Computed values

* Rb$_{2}$CdZrO$_{4}$ (I$\bar{4}$, tetragonal): MACE-MPA-0 (machine-learned potential) lowest zone-center optical phonon frequency (negative if imaginary) 46.37 cm⁻¹
* Ba$_{2}$IrCu (R3m, rhombohedral), at 2 GPa: optB88-vdW lowest zone-center optical phonon frequency (negative if imaginary) 64.42 cm⁻¹